Simulation summary

Task: estimate the r2SCAN result for tetragonal AlPd₂Cu (P4/mmm).
Answer: elastic-constant Debye temperature TD 394.8 K